DFT results

| Formula | Space group | Case | Functional | Result |
|---|---|---|---|---|
| AuNiPt4 | No. 123 | - | DFT (PBEsol) | elastic constant C33 288.8 GPa; elastic constant C44 80.50 GPa; largest on-site spin moment 0.686 μ_B; Poisson's ratio (Voigt–Reuss–Hill average) 0.376; isotropic aggregate V_P 4.172 km s⁻¹; polycrystalline shear wave velocity 1.858 km s⁻¹ |
| YNi2In | P63/mmc | - | MACE-MPA-0 (machine-learned potential) | formation energy -0.39 eV atom⁻¹ |
| PtPdTa8 | No. 2 | - | revTPSS | calculated VBM–CBM gap 0.00 eV |
| AlRu2Ce2 (1 1 0) | No. 64 | 10.1 Å thick | SG4 | electron work function 3.10 eV |